Computed values

## orthorhombic ordered MnAl₀.₅In₁.₅ (Fmmm, orthorhombic)
GGA-PBEsol results
volume per atom: 19.2 Å³ per atom

## cubic copper nitride (Pm3̄m, cubic), uniaxial strain ∥ [111]: +3%
GGA-PBEsol results
total energy per atom referenced to zero strain: 1.812 meV/atom
uniaxial stress σ (positive in tension): 1.644 GPa